bare TiN(100) versus amorphous SiO2 with 4.1 OH per nm², initial uptake of dimethylbis(methylcyclopentadienyl)hafnium with no inhibitor, precursor at 10 Pa
functional: transition-state theory on r2SCAN+rVV10 (no better than guessing on published processes)
remark: this method missed its lab check on sticking probabilities; first steps on ideal surfaces, not a film's selectivity; one patch of a glass that a learned potential made; the limits are for a further step that takes 1 s or no time; the slab has a lower form; this approach missed its lab check on selectivity; uptake on TiN(100) may be too high
log₁₀ of uptake rate on TiN(100) over SiO$_{2}$ (lower limit, 150 °C): -7.0
log₁₀ of uptake rate on TiN(100) over SiO$_{2}$ (lower limit, 250 °C): -5.6
log₁₀ of uptake rate on TiN(100) over SiO$_{2}$ (lower limit, 350 °C): -4.7
upper limit of lg(R_TiN(100)/R_SiO$_{2}$) at T = 150 °C: -4.3
upper limit of lg(R_TiN(100)/R_SiO$_{2}$) at T = 250 °C: -3.4
upper limit of lg(R_TiN(100)/R_SiO$_{2}$) at T = 350 °C: -2.8